Ti₂TcCo (Fm3̄m) was studied in r2SCAN meta-GGA, where its shear modulus equals 99 GPa and its tensile modulus equals 253 GPa.